Computed values

Formula & System & Method & Remark & Transition level above valence band of 4H-SiC (0/-1) [eV] \\
\hline
near-interface carbon interstitial in SiO$_{2}$/4H-SiC(1-100) & 1.1 Å into the amorphous SiO2 from interface 1, bonded to 1 C + 1 O at charge +2, bonded to 1 O + 2 Si at charge -2 & HISS & one site in one model; includes a wider rearrangement of the stack; the same calculation in HSE06 missed its lab check & 2.80 \\